Computed values

crystal; space group; case; theory; remark; net moment [μB/atom]
RhPd4Ni4; -; thin film exposing the (100) face, ~8 Å thick, indexed on the ordered crystal's axes; r²SCAN; -; 0.67
ZnCo3Te4O12; P-1; -; N12; not the ground state; 0.45